First-principles data

Q: What does DFT (PBEsol) give for PbHfO3 (space group P4mm)?
A: The energy difference ΔE with respect to the Pm-3m phase is -27.03 meV per atom.

Q: What does DFT (r2SCAN) give for PbTiO3 (space group R3m)?
A: The energy difference ΔE with respect to the Pm-3m phase is -13.16 meV per atom.

Q: What does DFT (PBEsol) give for YAlO3 (space group R-3c) (remark: doubtful: it includes the strain energy of another functional's geometry)?
A: The energy difference ΔE with respect to the Pm-3m phase is -103.1 meV per atom.

Q: What does DFT (PBEsol) give for orthorhombic perovskite KNbO3 (starting from the Pm structure)?
A: The energy difference ΔE with respect to the Pm-3m phase is -5.94 meV per atom.

Task: estimate the DFT (PBE) result for SrTiO3 (space group P4mm).
Answer: energy difference ΔE with respect to the Pm-3m phase -1.04 meV per atom

Task: estimate the DFT (r2SCAN) result for PbZrO3 (space group Amm2).
Answer: energy difference ΔE with respect to the Pm-3m phase -47.93 meV per atom

Q: What does SevenNet-l3i5 (machine-learned potential) give for rhombohedral Bi (space group R-3m)?
A: The energy difference ΔE with respect to the Pm-3m phase is -46.38 meV per atom.

Q: What does DFT (PBEsol) give for tetragonal BaTiO3?
A: The energy difference ΔE with respect to the Pm-3m phase is -2.78 meV per atom.

Task: estimate the DFT (PBE) result for tetragonal perovskite SrZrO3.
Answer: energy difference ΔE with respect to the Pm-3m phase -36.30 meV per atom

Task: estimate the PBE+D3(BJ) result for CsPbI3 (space group P4/mbm) (remark: doubtful: it includes the strain energy of another functional's geometry).
Answer: energy difference ΔE with respect to the Pm-3m phase -34.96 meV per atom

Task: estimate the GFN1-xTB (tight binding) result for bcc Sn.
Answer: energy difference ΔE with respect to the Pm-3m phase -675.0 meV per atom